Li2MgIn [No. 216]
functional: r²SCAN
formation energy per atom: -0.29 eV per atom

Na2HfSe3 [No. 148]
functional: r2SCAN+rVV10
formation energy per atom: -1.51 eV per atom

rhombohedral Ba2BiTaO6
functional: r²SCAN
formation energy per atom: -2.77 eV per atom

TmRh2P2 [No. 164]
functional: r²SCAN
formation energy per atom: -1.22 eV per atom

YRhP [No. 194]
functional: r²SCAN
formation energy per atom: -1.37 eV per atom

Tc4Rh3B2C2 [No. 69]
functional: r²SCAN
formation energy per atom: 0.04 eV per atom

ZnGa2P4 [No. 20]
functional: r²SCAN
formation energy per atom: -0.31 eV per atom

YPd3H [Pm-3m]
functional: r²SCAN
formation energy per atom: -0.70 eV per atom